DFT results

Crystal  Symmetry  Case  Functional  Remark  Substitutional energy [eV]
ZrS  P4/nmm  P substituting for S, 1 in 16  HSE  -  0.30
BIr  No. 63  Cu_Ir, site fraction 1/16  DFT-LDA  doubtful: it includes the strain energy of another functional's geometry  2.64